| compound | space group | system | functional | remark | γ_surf [J m⁻²] |
|---|---|---|---|---|---|
| Sr2GeSe4 | P21/m | (11-2) surface | r2SCAN+rVV10 | - | 0.47 |
| ordered Sc2Te2.5S0.5 | C2/m, monoclinic | (001)-oriented surface | r2SCAN+rVV10 | - | 0.44 |
| Al2GaPd5 | Cmmm, orthorhombic | (010)-oriented surface | DFT-r2SCAN | - | 1.49 |
| GeI2Cl | C2/m, monoclinic | (100)-oriented surface | r2SCAN+rVV10 | - | 0.11 |
| Ag4Cu4Al8OTe15 | P1 | (1-21) surface | DFT-r2SCAN | - | 0.37 |
| MoLa2O6 | I-42m, tetragonal | (101)-oriented surface | DFT-r2SCAN | - | 0.65 |
| Ta3Al2N | P4132 | (211) surface | DFT-r2SCAN | - | 2.43 |
| In4CdCu | P4/mcc, tetragonal | (112)-oriented surface | DFT-r2SCAN | - | 0.49 |
| Nb2TiB4 | Immm, orthorhombic | (112)-oriented surface | DFT-r2SCAN | - | 3.13 |
| AlZn2Ti2 | P4/m, tetragonal | (100)-oriented surface | DFT-r2SCAN | - | 1.81 |
| CrB-type AlHf | Cmcm, orthorhombic | (112)-oriented surface | DFT-PBEsol | - | 2.03 |
| Mn3Ir | P63/mmc | (10-10) surface | DFT-r2SCAN | - | 1.75 |
| AlCo3Sc2 | R-3m, rhombohedral | (0001)-oriented surface | r2SCAN+rVV10 | - | 2.08 |
| GaSr3O | Pm-3m, cubic | (100)-oriented surface | DFT-r2SCAN | - | 0.58 |
| Al6Mg4O12Te | I-43m, cubic | (110)-oriented surface | DFT-r2SCAN | - | 1.52 |
| Ga8RhSc2 | P4/mmm, tetragonal | (112)-oriented surface | DFT-r2SCAN | - | 1.13 |
| Li2SiTe3 | Cc | (021) surface | DFT-r2SCAN | - | 0.29 |
| VBa4N4 | P-1, triclinic | (011)-oriented surface | r2SCAN+rVV10 | - | 0.48 |
| Al4Ir3Mn | Pmmm, orthorhombic | (001)-oriented surface | DFT-r2SCAN | - | 1.67 |
| SnThSe | P4/nmm, tetragonal | (001)-oriented surface | r2SCAN+rVV10 | - | 0.71 |
| ReTaSi | P-62m, hexagonal | (11-21)-oriented surface | DFT-r2SCAN | - | 2.07 |
| In2Na2GeSe6 | Cc, monoclinic | (201)-oriented surface | r2SCAN+rVV10 | perhaps lowered by a distortion | 0.43 |
| Re4InC14O14I3 | P-1, triclinic | (101)-oriented surface | r2SCAN+rVV10 | perhaps lowered by a distortion | 0.06 |
| AlGaCu2Se4 | I-4, tetragonal | (101)-oriented surface | DFT-r2SCAN | - | 0.45 |
| Tl3S4 | R-3m, rhombohedral | (0001)-oriented surface | r2SCAN+rVV10 | - | 0.16 |
| HoAgTe2 | P-421m | (101) surface | DFT-r2SCAN | - | 0.48 |
| Rh3Ca2Ge5 | Ibam, orthorhombic | (211)-oriented surface | DFT-r2SCAN | - | 1.05 |
| Hf2GeC MAX phase | - | (20-21)-oriented surface | DFT-r2SCAN | - | 1.98 |
| Ga4Bi3As | P-43m | (110) surface | r2SCAN+rVV10 | - | 0.54 |
| Bi5InCd2 | C2/m, monoclinic | (110)-oriented surface | RPBE | perhaps lowered by a distortion | 0.09 |
| LiSiF5 | P-1, triclinic | (01-1)-oriented surface | r2SCAN+rVV10 | - | 0.32 |
| Ni5SrAs3 | Cmcm, orthorhombic | (113)-oriented surface, NM calculation | DFT-r2SCAN | - | 1.17 |